First-principles data

r²SCAN predicts that H interstitial near the o-Hf0.5Zr0.5O2(100)/a-Al2O3 interface (3.5 Å into the amorphous Al2O3 from interface 1, bonded to 1 O at charge +1, bonded to 2 Al at charge -1) (remark: one site in one model; its depth differs with its charge; the same calculation in HSE06 missed its lab check) has a (+1/-1) charge transition level above the VBM of orthorhombic Hf0.5Zr0.5O2 of 3.31 eV.